Calculated properties

Crystal	Space group	System	Method	Remark	Result
adsorbate-free 4H-SiC(11-20) surface	-	N atom (bonded to 2 C and Hf) of intact adsorbed Hf(NMe2)4, adsorbed at a surface density of 0.93 × 10¹⁴ per cm²	HSE06 ΔSCF on r²SCAN+rVV10 geometries	its lab check passed, but had no case like this; partly dissociated, with a bond stretched by over 18%	E_B(N 1s) (adsorbate-free surface E_vac = 0, calibrated to one experimental line) 404.47 eV
alpha-quartz SiO2	P3221	Ir_Si defect, charge -1, spin 1, about C2 symmetry, nucleus: Ir with 4 O at 1.94 to 1.95 Å, part of the defect and with the most spin	DD-PBE0 on HSE06 geometries	-	integrated spin magnetization in the atom's Voronoi volume 1.500 electrons
amorphous InGaZnO4 (cooled at 3 K/ps)	-	O atom (bonded to 1 In, 1 Ga and 2 Zn; 3.11 Å from the defect) at an O vacancy (charge +2; the missing O was bonded to 1 In, 1 Ga and 1 Zn; nearest metals In at 2.1 Å, Ga at 2.4 Å, Zn at 2.7 Å, Ga at 3.6 Å and Ga at 3.7 Å)	r2SCAN meta-GGA	such values missed their lab check; a learned potential made the glass; includes a lasting rearrangement of the glass	oxygen-17 quadrupolar coupling C_Q -2.62 MHz; η (EFG) 0.69
rutile TiO2	P42/mnm	Tc_Ti defect, spin magnetic moments of 1 and 2 μB in charge states +2 and +1, respectively	HISS	depends on the cell's size; such values missed their lab check	E(q = +2, R_eq of q = +1) − E(q = +2, R_eq of q = +2) 1.02 eV; Huang–Rhys factor for lattice relaxation after the charge-state change +1 → +2, evaluated in charge state +2 22; effective harmonic phonon energy of the q = +2 potential energy curve in the +2/+1 configuration coordinate diagram 39 meV; E(q = +1, R_eq of q = +2) − E(q = +1, R_eq of q = +1) 1.08 eV; Huang–Rhys factor for lattice relaxation after the charge-state change +2 → +1, evaluated in charge state +1 26; effective harmonic phonon energy of the q = +1 potential energy curve in the +2/+1 configuration coordinate diagram 36 meV
cubic AlAs	F-43m	interstitial Cu atom at the As-type core of a perfect 60-degree dislocation, Burgers vector 1/2⟨110⟩, line along ⟨110⟩, glide plane (111), core structure: glide set, with a 5/7 ring and a single period, one defect per 16.1 Å of line	dielectric-dependent r²SCAN hybrid on r²SCAN geometries	the same calculation in r2SCAN missed its lab check in Si; includes the potential of a charged line, which depends on the cell	dislocation binding energy of the defect with charge +1, positive if attractive 1.24 eV
HfSiO4	I41/amd	Si on Hf's site, net spin 1 μB at charge -1 and 0 μB at charge -2	r2SCAN meta-GGA	such values missed their lab check	luminescence band width at 0 K for capture of a hole by the defect with charge -2 0.64 eV
single Ag atom adsorbed on Si(111) with a monolayer of F (one atop each top-layer Si atom)	-	-	transition-state theory on r²SCAN+rVV10	this method missed its lab check on barriers; may depend on the cell and k-mesh; an idealized termination; only a scale, as the barrier is under 3 kT	adatom hop rate per path along the easy diffusion direction at 400 °C 9.8e+10 s⁻¹
aqueous reaction of water with the SiGe model cluster Si(GeH3)3-OH that breaks the Si–O bond	-	associative route in pure H₂O, 3 explicit waters in addition to the reactants	ωB97M-V/SMD//B3LYP-D4	this method missed its lab check	G(reactant complex) − G(separated reactants) at 25 °C 13.2 kJ/mol; G(adduct intermediate) − G(separated reactants) at 25 °C 84.1 kJ/mol; product-complex free energy at 25 °C, referenced to the free reactants 11.2 kJ/mol
cassiterite (SnO2)	-	(Sb_Sn + N_O) complex, charge +1, spin 1/2, about Cs symmetry, nucleus: Sn with 5 O at 2.02 to 2.07 Å and 1 N at 2.14 Å, 2.14 Å from the atom with the most spin	DD-PBE0 on HSE06 geometries	-	integrated spin magnetization in the atom's Voronoi volume -0.005 electrons
gas-phase dissociative ionization e⁻ + Hf(NMe2)3(NSi2H6) → Hf(NMe2)2(NSi2H6) + NMe2⁺ (rearranged) + 2 e⁻	-	-	r²SCAN-D4//ωB97X-D3(BJ)	not checked against measurements	reaction threshold energy from thermochemistry at 0 K 9.86 eV
HBr on clean InAs(110)	-	coverage 0.64 per nm², reacted: split into Br (on In) and H (on As), 1 Br-H bond opened	rev-vdW-DF2//r²SCAN+rVV10	the same calculation in r2SCAN+rVV10 missed its lab check; other products may be lower	adsorption energy of the reacted state relative to the gas-phase molecule (negative if exothermic) -1.10 eV
a single Ni adatom at a close-packed step of Cu(100)	-	-	transition-state theory on PBEsol with r²SCAN+rVV10's prefactor	the same calculation in r2SCAN+rVV10 missed its lab check on barriers	terrace hopping rate per path at 25 °C 0.016 s⁻¹; terrace hopping rate per path at 100 °C 12 s⁻¹; terrace hopping rate per path at 250 °C 25000 s⁻¹; terrace hopping rate per path at 400 °C 1.7e+06 s⁻¹
Ge	-	(Bi_Ge + Bi_Ge) complex, lowest-energy configuration for each charge state	HSE06 hybrid DFT	-	minimum principal component of the elastic dipole tensor for q = 0 (positive = expansive) 12.1 eV; second-largest principal component of the elastic dipole tensor for charge state 0 (positive if the defect expands the lattice) 15.1 eV; largest principal value of the elastic dipole tensor in charge state 0 (positive for lattice expansion) 15.1 eV
aqueous cleavage of the Hf-O bond of HfF3-OSi(OH)3 (a cluster model of a silicate of Hf) by water	-	hydrolysis pathway, in pure water, 3 extra water molecules treated explicitly	PBE0-D3(BJ)/SMD//B3LYP-D4	this method missed its lab check; the change with temperature is unreliable; the metal has fewer neighbors than in many solids, so may react far more easily than its film; the metal may hold too few waters; ωB97M-V's barriers on metals are below measured ones; forms with a further bridge, which can be much lower, were left out	common logarithm of the transition-state theory (TST) rate per bond per second in pure water at 80 °C 3.3; common logarithm of the transition-state theory (TST) rate per bond per second in pure water at 160 °C 5.0
product complex (PC) of the gas-phase silylation reaction Sn(N(CH3)2)4 + SiH4 → Sn(N(CH3)2)3(SiH3) + HN(CH3)2	-	spin singlet	r²SCAN-D4//ωB97X-D3(BJ)	not checked against measurements	H − H(separated reactants) at 298 K -53.8 kJ/mol
ZnO	-	(N_O + In_Zn) complex, charge +1, spin 1/2, about C1 symmetry, nucleus: In with 3 O at 2.05 to 2.07 Å and 1 N at 2.07 Å, part of the defect, 2.07 Å from the atom with the most spin	HSE06 hybrid DFT	the isotropic part lacks core polarization	indium-115 isotropic HFC constant -221 MHz; axial component of the ¹¹⁵In hyperfine tensor, (A∥ − a_iso)/2 3.91 MHz
gaseous SbMe2(NHtBu)⁺	-	doublet, cation of: (tert-butylamido)dimethylantimony	ωB97X-D3(BJ)	-	Hirshfeld charge on Sb 0.59 e; least positive Hirshfeld group charge among the methyl ligands 0.06 e; most positive Hirshfeld ligand charge q(CH3) 0.08 e; q_Hirshfeld(NHC(CH3)3) 0.28 e; integrated spin density on the Sb atom (Hirshfeld partitioning) 0.37; min. Hirshfeld spin on one Me ligand 0.06
amorphous In-Zn oxide (In:Zn = 1:3)	-	O atom (bonded to 2 In and 2 Zn; 3.88 Å from the defect) at interstitial H (charge -1; as a hydroxyl; nearest metals Zn at 2.4 Å, Zn at 2.4 Å, Zn at 2.7 Å, Zn at 2.8 Å and Zn at 2.9 Å)	r2SCAN meta-GGA	such values missed their lab check; a learned potential made the glass; it may ionize in a larger cell; metals trap two of the electrons, and in HSE06 such forms are almost never as stable as charge +1; includes a lasting rearrangement of the glass	oxygen-17 quadrupolar coupling C_Q 1.04 MHz; η (EFG) 0.86
gas-phase silylation reaction VOCl3 + SiH2Cl2 → VO(SiHCl2)Cl2 + HCl	-	-	transition-state theory with Eckart tunneling on PW6B95-D3(BJ)//ωB97X-D3(BJ)	not checked against measurements	log₁₀[k_∞(100 °C)/(cm³ molec⁻¹ s⁻¹)] -35.9; log₁₀[k_∞(200 °C)/(cm³ molec⁻¹ s⁻¹)] -31.4; log₁₀[k_∞(300 °C)/(cm³ molec⁻¹ s⁻¹)] -28.4; log₁₀[k_∞(400 °C)/(cm³ molec⁻¹ s⁻¹)] -26.2
In-Ga-Zn oxide (amorphous, 2:3:1 metal atomic ratio)	-	O atom (neighbours Ga at 1.82 Å (which has 4 O), Ga at 1.91 Å (5 O), In at 2.17 Å (6 O)), melt-quench model no. 6, without defects	HSE06 ΔSCF on r²SCAN geometries	not checked against measurements; a learned potential made the glass	O 1s chemical shift in binding energy, referenced to the average of all O sites in the defect-free film -0.45 eV
isolated Pd adatom at the A-type step (square microfacet) of Pt(111)	-	-	DFT (PBEsol)	-	E(step foot) − E(terrace) -0.880 eV
In-Ga-Zn oxide (amorphous, 3:1:1 metal atomic ratio)	-	O atom (neighbours Ga at 1.82 Å (which has 4 O), Zn at 1.97 Å (4 O), In at 2.11 Å (5 O)), quenched sample no. 7, free of defects, convolved with a 1 eV broadening function, energies calibrated on the observed peak of ZnO	r²SCAN with a full core hole	such values missed their lab check; a learned potential made the glass	O K-edge onset energy (σ = 0.25 Mb) 532.02 eV; O K-edge XAS centroid (528–548 eV) 538.41 eV; E_peak (O K-edge XAS, peak 1 of 3) 534.4 eV; energy of the 2nd of 3 peaks in the O K-edge XANES 536.2 eV; energy of the 3rd of 3 absorption maxima at the oxygen K edge 541.3 eV
atomic Cl on the TiN(100) surface	-	1.4 Cl atoms per nm², energetically preferred site	rev-vdW-DF2	-	Δr_max (host atoms) 0.23 Å; host-lattice strain energy 0.45 eV
Hf–O rupture in Hf(OH)3–OY(OH)2(H2O) by O–O-retaining H2O2 in aqueous medium (cluster model, doped or mixed HfO2)	-	with 3 extra explicit water molecules and 1 M etchant, route where the new group first attaches to the metal	LC-ωPBE-D3(BJ)/SMD//B3LYP-D4	this method missed its lab check; includes the metal's uptake of water; the metal may hold too few waters; forms with a further bridge, which can be much lower, were left out	G(reactant complex) − G(separated reactants) at 25 °C -104.6 kJ/mol; relative Gibbs energy of TS1 (Hf-O bond forming and H transfer, 25 °C, separated reactants taken as zero) -87.1 kJ/mol; Gibbs energy change at 25 °C from the separated reactants to the first intermediate (bond uncleaved, metal bearing a new group other than water) -124.3 kJ/mol; Gibbs energy ΔG at 25 °C of transition state 2 (2 hydrogen transfers) referenced to infinitely separated reactants -111.3 kJ/mol; relative Gibbs energy ΔG of INT2 (bond uncleaved, incoming non-water group bound to the metal, 25 °C, separated reactants as zero) -131.5 kJ/mol; G(TS3, Hf-O breaking) − ΣG(isolated reactants) at 25 °C -70.4 kJ/mol
β-Si3N4(0001) surface terminated with 6.0 NH2 and 6.0 NH per nm²	-	band of the skeletal bend at CH bonded to two C (the 2nd highest in wavenumber of 3 such; one mode per cell) at the reacting site after the step N-H* + SiPh(OMe)3 → N-SiPh(OMe)2* + MeOH, 1.5 nm² surface cell	rev-vdW-DF2	not checked against measurements; the product may have lower forms	IR intensity per cell from the dynamic dipole normal to the surface 0.2 km/mol
hexagonal Ti2AlC	P63/mmc	Sn_C defect	r2SCAN meta-GGA	-	Bader charge on Sn -1.05 e; local magnetic moment on Sn 0 μB; trace of the relaxation volume tensor 25.5 Å3; minimum Sn-Ti distance 2.46 Å; minimum Sn-C distance 3.10 Å
fluorinated monoclinic ZrO2(-111), with 18.0 F per nm²	-	reaction Zr* + 4 F* → Zr vacancy + ZrF4(g) at a top Zr atom (originally bonded to 6 F; already out on the surface, 6.4 Å from its lattice site), in a rebuilt form of the surface, 1.33 nm² cell	rev-vdW-DF2//r²SCAN+rVV10	not checked against measurements; the surface has many rebuilt forms, and lower ones may exist; the surface is metastable, as it has a lower form	energy to desorb the etch product 2.01 eV
gas-phase dissociation RuH(hfac)(CO)2⁺ → RuH(CO)2 + hfac⁺ (rearranged)	-	hfac: hexafluoroacetylacetonato	ωB97M-V//ωB97X-D3(BJ)	not checked against measurements	0 K dissociation energy 5.73 eV
monoclinic ZrO2	P21/c	Ga on Zr's site, net spin 2 μB at charge +1 and 1 μB at charge 0, in a metastable form at charge +1	HSE06 + one-dimensional multiphonon theory	the same atoms are lower as another defect; the host also self-traps holes; from an extrapolated curve; near or past the s-wave limit, so it only shows fast capture; such values missed their lab check badly, and real capture can be far faster	hole-capture cross section of the 0 charge state at 300 K, direct multiphonon process 1.1e-14 cm²; hole-capture cross section of the 0 charge state at 150 K, direct multiphonon process 9.3e-15 cm²; hole-capture cross section of the 0 charge state at 450 K, direct multiphonon process 1.4e-14 cm²; hole trapping coefficient at 300 K via direct multiphonon emission, trap charge state 0 prior to capture 7.3e-08 cm³/s; activation energy of the hole capture cross section near 300 K for charge state 0 0.01 eV
the gas-phase protolysis NbF5 + HBr → NbBrF4 + HF	-	-	CCSD(T)//ωB97X-D3(BJ)	the same calculation in ωB97M-V missed its lab check on transition metals' reaction enthalpies	298 K reaction enthalpy 26.5 kJ/mol
a shorted capacitor of polar (Pca21) Hf0.5Zr0.5O2 (001) between Ta-ended TaN(111) electrodes	-	8 cation planes thick, ordered alloy, rock-salt TaN strained to fit the film, abrupt single-domain model, polarization counted from cubic fluorite, with 1/2 O added for each outermost cation at its top interface, at the bottom electrode	LDA on r²SCAN+rVV10 geometries	the same calculation in r2SCAN+rVV10 missed its lab check; an electrode reconstructed; includes any change in the interface's bonding	switching-induced shift of the electron injection barrier (P away from minus toward the electrode) -0.70 eV
Nd/Al co-doped BaTiO3 perovskite (3 Nd replacing Ba and 3 Al replacing Ti per 8 f.u.)	-	single stress-free SQS, space group P1, pseudocubic axes a ≤ b ≤ c, single-domain response at 0 K and constant strain	DFT (PBEsol)	the same calculation in r2SCAN+rVV10 missed its lab check; a very soft mode makes the permittivity uncertain along one axis; functionals disagree over twofold along one direction; the cell is polar, so this may be a frozen ferroelectric's response	mean zero-frequency dielectric permittivity ε(0) 204; total (electronic + ionic) dielectric constant along a 63.4; b-axis static k value 438; ε_c(0) 111